Simulation summary

CH3C(C)NH_ads on rhodium (111) was studied in rev-vdW-DF2, where its net Bader charge on the adsorbate equals -0.34 e, its work function change on adsorption (one adsorbate per 1.01 nm²) equals -1.10 eV and its highest harmonic wavenumber of the adsorbate equals 3395 cm-1.

CH3F adsorbed on the clean NiSi(010) surface, indexed in the Pnma setting with b shortest (coverage 0.89 per nm², intact) was studied in r²SCAN+rVV10 (remark: the thin slab distorts; the surface is metastable, as it has a lower form), where its net Bader charge on the adsorbate equals -0.03 e and its work function change on adsorption equals -0.62 eV.

H2S adsorbed on H-terminated 4H-SiC(000-1), with one H on each top C atom (coverage 1.02 per nm², intact) was studied in r²SCAN+rVV10, where its net Bader charge on the adsorbate equals 0.00 e and its vacuum level shift on adsorption equals 0.38 eV.

CH2CH(CH)O adsorbed on Mo(111) was studied in rev-vdW-DF2, where its net Bader charge on the adsorbate equals -1.83 e, its work function change on adsorption (one adsorbate per 1.2 nm²) equals -0.26 eV and its highest harmonic wavenumber of the adsorbate equals 2894 cm-1.

Ni(CH2CHCH)Cp adsorbed on Al/Ni-terminated NiAl(110) was studied in rev-vdW-DF2, where its net Bader charge on the adsorbate equals -1.11 e, its work function change on adsorption (one adsorbate per 0.94 nm²) equals -1.00 eV and its highest harmonic wavenumber of the adsorbate equals 3147 cm-1.

atomic H adsorbed on Ru(0001) precovered with 2.5 (EtCp) per nm² (1.59 nm² cell) was studied in rev-vdW-DF2, where its net Bader charge on the adsorbate equals -0.28 e, its work function change on adsorption equals -0.01 eV and its highest harmonic wavenumber of the adsorbate equals 1116 cm-1.

Within r²SCAN+rVV10, CoCp(CO)2 adsorbed on bare W(110) (coverage 0.88 per nm², intact) (remark: at best metastable, as a reacted form is lower in r2SCAN+rVV10) is found to have a net Bader charge on the adsorbate of -2.44 e and a work function change on adsorption of -0.89 eV.

Within r²SCAN+rVV10, Br2 adsorbed on the clean, buckled-dimer Ge(100)-p(2×2) surface (coverage 0.78 per nm², intact) (remark: the gap nearly closes, so it's sensitive to the cell and method; at best metastable, as a reacted form is lower in r2SCAN+rVV10) is found to have a net Bader charge on the adsorbate of -0.59 e and a vacuum level shift on adsorption of 1.88 eV.

Within rev-vdW-DF2, Al(CH3)2Cl adsorbed on Al-terminated γ-TiAl(110) precovered with 8.8 Cl per nm² (1.37 nm² cell) (remark: the surface itself rearranges; the layer rearranges into a lower form than its reference; an adsorbed state may be short-lived; the search may have missed a lower arrangement of the layer; may include a further rebuilding of the surface; the layer is metastable) is found to have a net Bader charge on the adsorbate of 0.01 e, a work function change on adsorption of 0.11 eV and a highest harmonic wavenumber of the adsorbate of 3023 cm-1.

Within rev-vdW-DF2, Ir(CH3NC(CH2)NCH3) adsorbed on Si-terminated IrSi(011) (axes b < a < c) is found to have a net Bader charge on the adsorbate of -1.78 e, a work function change on adsorption (one adsorbate per 1.57 nm²) of -0.57 eV and a highest harmonic wavenumber of the adsorbate of 3053 cm-1.

CHCHCHCC_ads on copper (111) was studied in rev-vdW-DF2, where its net Bader charge on the adsorbate equals -0.94 e, its work function change on adsorption (one adsorbate per 0.9 nm²) equals -0.50 eV and its highest harmonic wavenumber of the adsorbate equals 3048 cm-1.

CH3N(C)CH2CH2N(C)CH3 on the mixed aluminum/cobalt-terminated CoAl (110) surface was studied in rev-vdW-DF2, where its net Bader charge on the adsorbate equals -1.13 e, its work function change on adsorption (one adsorbate per 0.91 nm²) equals -1.66 eV and its highest harmonic wavenumber of the adsorbate equals 3035 cm-1.